HSE06 gives a single aluminum vacancy near the interface of fully strained Al<sub>0.5</sub>Ga<sub>0.5</sub>N on (0001)-oriented GaN (3.5 Å into the Al0.5Ga0.5N from interface 2, the N face, (000-1), of GaN against Al0.5Ga0.5N, at a site bonded to 4 N) (remark: one site in one model; this method missed its lab check) a position of the vertical -2 → -3 level above the top of the valence band of GaN of 2.78 eV, a reorganisation energy released in charge state -3 after vertical charge transition from -2 of 0.72 eV, a position of the vertical -3 → -2 level above the top of the valence band of GaN of 1.48 eV, a reorganisation energy released in charge state -2 after vertical charge transition from -3 of 0.58 eV and a ΔQ between the relaxed geometries of charge states -2 and -3 of 1.6 amu^½ Å. LAK on r²SCAN geometries predicts that an O atom (bonded to 2 In and 2 Zn; 3.74 Å from the defect) at an O vacancy with one H 3.3 Å away (charge -1; as H on metal; the missing O was bonded to 2 In and 2 Zn; the metals nearest to the vacant site are In at 1.6 Å, Zn at 1.8 Å, Zn at 2.0 Å, Zn at 2.3 Å and Zn at 3.6 Å) in In-Ga-Zn oxide (amorphous, 5:1:6 metal atomic ratio) (remark: such values missed their lab check; a learned potential made the glass; it may ionize in a larger cell; metals trap two of the electrons, and in HSE06 such forms are almost never as stable as charge +1) has a ¹⁷O NMR quadrupolar coupling parameter C_Q of 2.84 MHz. rev-vdW-DF2 predicts that the band of the antisymmetric Hf-N stretch of N bonded to two C and Hf (mixed with the rock of CH3 bonded to N; symmetric N-C stretch of CH3 bonded to N; 2 modes per cell) at the reacting site after the step O-H* + Hf(NMe2)4 → O-Hf(NMe2)3* + HNMe2 on Si<sub>0.5</sub>Ge<sub>0.5</sub>(100) surface with OH on the dimer Si and H on the dimer Ge, in a zigzag pattern along each row (1.2 nm² cell) (remark: not checked against measurements; one random arrangement of the alloy; the product may have lower forms) has an infrared intensity I<sub>⊥</sub> (per cell, field perpendicular to the surface plane) of 0.9 km/mol. LAK on r²SCAN geometries predicts that a Zn atom (bonded to 4 O at 1.91 to 2.11 Å) in amorphous gallium-zinc oxide (1:1 Ga:Zn) (defect-free, quenched sample 6) (remark: such values missed their lab check; a learned potential made the glass) has a nuclear quadrupole coupling constant C_Q of ⁶⁷Zn of -15.4 MHz. HSE06 gives a pair made of Ga at the Al position and an O monovacancy in corundum (Al<sub>2</sub>O<sub>3</sub>) (net spin 0 μB at charge +2 and 1 μB at charge +1, in a metastable form at charge +1) (remark: one charge is never the lowest (negative U)) a (+2/+1) defect level above the top of the valence band of 3.48 eV and a (+2/+1) defect level below the bottom of the conduction band of 4.64 eV. r²SCAN+rVV10 predicts that polar o-ZrO<sub>2</sub> co-doped on the cation sublattice with Y (6.25%) and W (3.12%) (stress-free, one quasi-random Zr29Y2WO64 cell, uniform polarization reversal through the tetragonal structure) (remark: not checked against measurements) has a switching barrier E<sub>b</sub> of 31.5 meV per formula unit, a ΔE between final and initial polarization states, E<sub>final</sub> − E<sub>initial</sub>, with dopants kept on their original sites of -5.7 meV per formula unit and a spontaneous polarization P<sub>s</sub> (half the switched charge along c) of 52.5 μC/cm². detailed balance with unit sticking on optB88-vdW//rev-vdW-DF2 gives BH<sub>2</sub>OC(CF<sub>3</sub>)(CHC(CF<sub>3</sub>)(O))(ads) on Ir(100) (remark: the same calculation in rev-vdW-DF2 missed its lab check on binding energies; a lower, chelated state may have been missed; some starts fell apart, so it may be short-lived) a lg(k<sub>des</sub>/s⁻¹) at T = 200 °C of -0.4, a lg(k<sub>des</sub>/s⁻¹) at T = 300 °C of 3.0 and a lg(k<sub>des</sub>/s⁻¹) at T = 400 °C of 5.3. PBEsol predicts that sodium-substituted zincblende Zn<sub>0.67</sub>Mg<sub>0.33</sub>O with a cation-site dopant fraction of 8.33% balanced by vacancies at 4.17% of the oxygen positions (stress-free, one quasi-random Zn28Mg16Na4O46 cell) (remark: not checked against measurements) has an energy relative to the wurtzite phase of 35.1 meV per formula unit. r²SCAN+rVV10//rev-vdW-DF2 gives the reaction CO2* → CO* + O* on Ni/Si-terminated NiSi(111) precovered with 8.6 CO per nm² (1.16 nm² cell) (remark: not checked against measurements; the layer rearranges into a higher form than its reference, and a lower one may exist; the surface itself rearranges) a reaction energy at infinite separation of the adsorbed species of -0.41 eV. rev-vdW-DF2 gives the band of the symmetric N-C stretch of CH3 bonded to N (the lower in wavenumber of 2 such; one mode per cell) at the reacting site after the step SiMe2(NMe2)2 → SiMe2(NMe2)* + NMe2* on HfO<sub>2</sub>(-111) (monoclinic, clean surface) (1.3 nm² cell) (remark: not checked against measurements; the product may have lower forms) an infrared intensity I<sub>⊥</sub> (per cell, field perpendicular to the surface plane) of 81 km/mol. rev-vdW-DF2 gives the reaction Hf(N(CH3)2)3Cp(g) + 1/2 Si2H6(g) → HfSi(s) + 4 C2H4(g) + 3 HCN(g) + 7/2 H2(g) (remark: this method missed its lab check, putting depositions too far uphill) a ΔE<sub>elec</sub> of reaction of 8.07 eV, a reaction Gibbs energy at 200 °C with all gaseous species at partial pressures of 1 bar of 0.93 eV, a reaction Gibbs energy at 300 °C with all gaseous species at partial pressures of 1 bar of -0.36 eV and a reaction Gibbs energy at 400 °C with all gaseous species at partial pressures of 1 bar of -1.65 eV. ωB97M-V/SMD//B3LYP-D4 predicts that the second activated complex formed as water breaks the Si–N bond of Si(OH)<sub>3</sub>-NHSi(NH<sub>2</sub>)<sub>3</sub> (a cluster mimicking silicon nitride) with the help of H<sub>3</sub>PO<sub>4</sub> in an aqueous medium (3 further explicit waters, etchant at 1 mol/L, associative path; at this point: H transfer) has a Wiberg bond order between the central Si and the leaving N of 0.70, a q<sub>IAO</sub>(central Si) of 1.83 e and an IAO atomic charge on the departing N atom of -1.19 e.